Computed values

With r2SCAN, we obtain for CsKPb<sub>2</sub>As<sub>2</sub> (P3m1) a c<sub>13</sub> of 14.39 GPa, a c<sub>33</sub> of 32.31 GPa, a c<sub>44</sub> of 14.22 GPa, a Poisson's ratio (Voigt–Reuss–Hill average) of 0.257, a longitudinal wave speed c<sub>L</sub> in a polycrystal of 2.681 km/s and a polycrystalline transverse sound velocity of 1.534 km/s.

Calculations on chalcopyrite CdGeP2 (I-42d) with DD-r2SCANH yield a computed minimum direct band gap of 1.632 eV and a median of the optical transition energies of 4.533 eV. In experiments on it, the band gap is 1.8 eV (chalcopyrite, 298 K).

Calculations on Ba<sub>2</sub>MnNbO<sub>6</sub> (Fm-3m) (spin-polarized, FM) with AM05+SOC yield a magnetic moment per atom of 0.4 μB per atom.

Calculations on CdHg<sub>3</sub>Ge<sub>2</sub>Si<sub>2</sub>P<sub>8</sub> (C2) with r2SCAN yield a density of 5.457 g/cc, a mean nearest-neighbour distance of 2.318 Å, a unit-cell parameter a of 8.024 Å, a b-axis lattice constant of 10.97 Å, a c-axis lattice parameter of 8.042 Å and a conventional-cell β of 90.01 deg.